DFT results

When a (001)-oriented surface of cementite-type Cr3C (d_slab = 4.5 Å) is calculated with HSE06 hybrid DFT, the calculated band-gap energy is 0.00 eV.
When a C dopant on an O site (CO) (3-fold site) in SrSnO3 (strontium stannate) (space group Imma, #74) (substituted fraction x = 1/18) is calculated with HSE06 hybrid DFT, the energy of substitution is 7.76 eV.
When a (101)-oriented surface of PtAu4 (space group I4/m, #87) (d_slab = 3.4 Å) is calculated with HSE06 hybrid DFT, the calculated band-gap energy is 0.00 eV.
We ran r2SCAN meta-GGA on In substituting for Ru in Ca2Ru2O7 (space group I41/amd) (1 in 8) and found that its lattice parameter a is 7.240 Å, its unit-cell edge length c is 10.25 Å, its ⟨d_NN⟩ (dopant site, 6-fold coordination) is 2.126 Å and its per-atom volume change ΔV/V_0 is 1.877 %.
We ran HSE06+D3(BJ) on Zr3Se4Te2 (space group C2/m, #12) and found that its calculated minimum direct energy gap is 0.640 eV.
We ran r²SCAN+SOC on a neutral interstitial H atom (H_i) in VRh6Al (space group P4/mmm, #123) (32-atom simulation cell) and found that its average DOS within approximately ±0.4 eV of the Fermi level is 0.727 states/eV per atom.
When the (010) surface of Ta2NbAsP2 (space group Amm2) (10.0 Å film) is calculated with GGA-PBEsol, the calculated band-gap energy is 0.00 eV.
We ran r2SCAN meta-GGA on a Pt dopant on a Ru site (PtRu) (4-fold site) in MgRu6As4 (space group P-6m2, #187) (substituted fraction x = 1/18) and found that its energy of substitution is -0.44 eV.